Task: estimate the DD-PBE0 on HSE06 geometries result for the Hf–Ti complex (HfAl–TiAl) in wurtzite AlN (charge 0, spin 1, about C1 symmetry, nucleus: Al with 4 N at 1.82 to 1.90 Å, 3.23 Å from the atom with the most spin) (remark: the isotropic part lacks core polarization).
Answer: isotropic component of the aluminum-27 hyperfine interaction 21.5 MHz and ²⁷Al anisotropic hyperfine constant b (A∥ = a + 2b) 1.30 MHz